Calculated properties

PBEsol gives NaLiH2Se2 (space group #34) a density of 2.436 g/cm³, a mean distance to the nearest neighbour of 1.913 Å, a lattice constant a of 5.934 Å, a lattice constant b of 7.115 Å, a lattice constant c of 6.132 Å and a mean distance from Li to its 4 nearest neighbours of 2.779 Å.

HSE06 predicts that SrMg5Se5S (space group Cm) has a density of 4.090 g/cm³, a mean distance to the nearest neighbour of 2.667 Å, a lattice constant a of 6.809 Å, a lattice constant b of 11.82 Å, a lattice constant c of 6.795 Å and a β of the conventional cell of 109.2 °.

HSE06 gives MgAl2SeS3 (space group #8) a density of 2.647 g/cm³, a mean distance to the nearest neighbour of 2.311 Å, a lattice constant a of 7.365 Å, a lattice constant b of 7.458 Å, a lattice constant c of 6.811 Å and a β of the conventional cell of 121.8 °.

r2SCAN predicts that Y2Pd12BiSb (space group #139) has a density of 10.92 g/cm³, a mean distance to the nearest neighbour of 2.844 Å, a lattice constant a of 8.114 Å, a lattice constant c of 8.248 Å, a mean distance from Sb to its 12 nearest neighbours of 2.860 Å and a mean distance from Bi to its 12 nearest neighbours of 2.909 Å.

r2SCAN predicts that In2Ga3P4As (space group #44) has a density of 4.643 g/cm³, a mean distance to the nearest neighbour of 2.410 Å, a lattice constant a of 4.004 Å, a lattice constant b of 20.01 Å, a lattice constant c of 5.691 Å and a mean distance from Ga to its 4 nearest neighbours of 2.395 Å.

HSE06 predicts that Sr4MgZnSb3As (space group #8) has a density of 4.566 g/cm³, a mean distance to the nearest neighbour of 2.930 Å, a lattice constant a of 17.28 Å, a lattice constant b of 4.611 Å, a lattice constant c of 8.037 Å and a β of the conventional cell of 90.81 °.

HSE06 gives Ca2MgV2O8 (space group #166) a density of 3.413 g/cm³, a mean distance to the nearest neighbour of 1.804 Å, a lattice constant a of 5.597 Å, a lattice constant c of 17.99 Å, a mean distance from Ca to its 4 nearest neighbours of 2.288 Å and a mean distance from Mg to its 4 nearest neighbours of 2.286 Å.

r2SCAN predicts that Sc10SnSiSe8 (space group #83) has a density of 4.845 g/cm³, a mean distance to the nearest neighbour of 2.703 Å, a lattice constant a of 8.747 Å, a lattice constant c of 5.502 Å, a mean distance from Sn to its 6 nearest neighbours of 2.802 Å and a mean distance from Si to its 6 nearest neighbours of 2.654 Å.